Simulation summary

We ran DFT-PBEsol on cubic lead titanium oxide (space group #221) (remark: doubtful) and found that its electron effective mass is 0.65 m_e.
We ran PW91 on InAlO₃ (space group #167) and found that its electron effective mass is 0.27 m_e.
We ran DFT-PBE on SnSi2O6 (space group C2) (-0.75% biaxial strain in the (001) plane) and found that its electron effective mass is 0.64 m_e.
We ran PBE+D3(BJ) on SnPtS₄ (space group #10) and found that its electron effective mass is 0.47 m_e.
When BaSrHfPbO6 (space group Pmm2) is calculated with DFT-PBE, the electron effective mass is 0.28 m_e.
We ran DFT-PBEsol on ordered Si₀.₇₅Ge₀.₂₅O₂ (space group #5) and found that its electron effective mass is 0.59 m_e.
When HfPtSi (space group #216) is calculated with DFT (LDA), the electron effective mass is 1.04 m_e.
When alpha-MgCl2 (space group R-3m) is calculated with PBE+D3(BJ), the electron effective mass is 0.38 m_e.
When Al₃As₂Sb (space group #44) is calculated with rev-vdW-DF2, the electron effective mass is 0.34 m_e.
When Ga6Te2Se3S (space group Cm) is calculated with DFT (LDA), the electron effective mass is 0.14 m_e.
When Na₂HCl (space group #127) is calculated with DFT-r2SCAN, the electron effective mass is 0.47 m_e.
We ran PBE+U on Hf₂N₂O (space group #139) (remark: doubtful) and found that its electron effective mass is 0.30 m_e.
When HfSiO₄ (hafnium orthosilicate) (space group #5) is calculated with PBE+U, the electron effective mass is 0.67 m_e.
When ordered MgSn₀.₅Ge₀.₅O₃ (space group #146) is calculated with DFT-PBE, the electron effective mass is 0.30 m_e.
We ran mBJ on Sr₃HfTi₂O₉ (space group #164) and found that its electron effective mass is 0.87 m_e.
When SnSi₂Ge₃ (space group #44) (-2% [010] uniaxial strain) is calculated with DFT-PBEsol (remark: doubtful: the gap is so narrow that the bands may be inverted), the electron effective mass is 0.30 m_e.
When ordered Li₃OCl₀.₅Br₀.₅ (space group #123) (-2% (001) biaxial strain) is calculated with TPSS, the electron effective mass is 0.43 m_e.
When Al2TaNbO8 (space group Cm) (+3.6% biaxial strain in the (001) plane, other dimensions held) is calculated with DFT-PBEsol, the electron effective mass is 1.70 m_e.
When Hf₂ZrS₆ (space group #148) (+1.5% (0001) biaxial strain) is calculated with PBE+D3(BJ), the electron effective mass is 0.66 m_e.
We ran DFT-r2SCAN on ordered In₀.₂₅Ga₀.₂₅Al₀.₅P (space group #6) (+0.75% [010] uniaxial strain) and found that its electron effective mass is 0.29 m_e.
When an isolated sheet of SnZnTe₂ (under an in-plane biaxial strain of +1.5%) is calculated with LAK (remark: doubtful), the electron effective mass is 0.17 m_e.
We ran DFT-PBE on HfSnGe₂O₈ (space group #8) (in the HfTiGe₂O₈ lattice) and found that its electron effective mass is 0.36 m_e.
When ordered Mg₀.₆Zn₀.₄O (space group #166) (uniaxially strained by +3% along [0001], zero transverse strain) is calculated with DFT-PBE, the electron effective mass is 0.29 m_e.
We ran DFT-PBE on ordered Mg₀.₁₂₅Cd₀.₃₇₅Zn₀.₅O (space group #6) (+1.5% [001] uniaxial strain) and found that its electron effective mass is 0.11 m_e.
We ran DFT-r2SCAN on MgO (magnesia) (+1% (001) biaxial strain) and found that its electron effective mass is 0.36 m_e.
When hexagonal potassium antimonide is calculated with DFT-r2SCAN, the electron effective mass is 0.17 m_e.
When CdSnO₃ (cadmium metastannate) (space group #12) (-1% (001) biaxial strain) is calculated with DFT-PBE, the electron effective mass is 0.17 m_e.
When HfZr2GeO8 (space group Amm2) is calculated with LAK, the electron effective mass is 0.64 m_e.
When Sc₅Al₂N₇ (space group #12) is calculated with DFT-PBEsol (remark: doubtful: the gap is so narrow that the bands may be inverted), the electron effective mass is 0.27 m_e.
We ran PBE+D3(BJ) on KNa2SbBr6 (space group P4/m) and found that its electron effective mass is 0.18 m_e.
We ran DFT-PBEsol on InGaAlN₃ (space group #36) (+1.5% biaxial strain in (010), no Poisson relaxation) and found that its electron effective mass is 0.15 m_e.
We ran DFT-PBEsol on AgBiSeTe (space group #160) (remark: doubtful: the k-points may have missed a band edge, or a crossing of bands) and found that its electron effective mass is 0.33 m_e.